compound, space group, theory, result
ScIr2Ga2, I4/mmm, r2SCAN, lowest Γ-point phonon frequency excluding acoustic modes (imaginary reported as negative) 53.03 cm-1
Cu3GeS4, I-42m, rev-vdW-DF2, calculated E_gap 0.00 eV
Mg3Al, Fmmm, SCAN, average DOS within approximately ±0.4 eV of the Fermi level 0.402 states/eV per atom
ordered Cs1.5Rb0.5CuP, Pm, LDA, hole conductivity effective mass (directional harmonic mean) 0.828 m0